When InSn [P4/mmm] (+2% uniaxial strain along [100], other dimensions held) is calculated with SevenNet-0 (machine-learned potential) (remark: without LO-TO splitting), the top zone-centre optical mode is 44 cm⁻¹.